DFT results

Within DFT (PBEsol), Cs$_{3}$H$_{2}$F (I4/mmm, no. 139) is found to have an elastic constant C13 of 4.68 GPa, an elastic constant C33 of 33.01 GPa, an elastic constant C44 of 6.17 GPa, a Poisson's ratio (Hill average) of 0.244, a longitudinal speed of sound in a polycrystal of 2.502 km/s and a transverse speed of sound in a polycrystal of 1.456 km/s.
Cd4HgSeTe4 (I-4) was studied in DFT (PBEsol), where its elastic constant C13 equals 37.67 GPa, its elastic constant C33 equals 54.70 GPa, its elastic constant C44 equals 20.35 GPa and its Poisson's ratio (Hill average) equals 0.351.
HfSnS$_{2}$ (R-3m, no. 166) was studied in DFT (PBEsol), where its elastic constant C13 equals 20.83 GPa, its elastic constant C33 equals 156.2 GPa, its elastic constant C44 equals 4.98 GPa and its Poisson's ratio (Hill average) equals 0.347.
Within DFT (PBEsol), BaSn$_{3}$O$_{4}$ (P-62c, no. 190) is found to have an elastic constant C13 of 20.72 GPa, an elastic constant C33 of 128.4 GPa, an elastic constant C44 of 32.19 GPa and a Poisson's ratio (Hill average) of 0.277.
Co$_{5}$Pd (P-3m1, no. 164) was studied in DFT (PBEsol), where its elastic constant C13 equals 134.7 GPa, its elastic constant C33 equals 421.4 GPa, its elastic constant C44 equals 78.64 GPa, its largest spin moment on one atom equals 1.801 μB and its Poisson's ratio (Hill average) equals 0.312.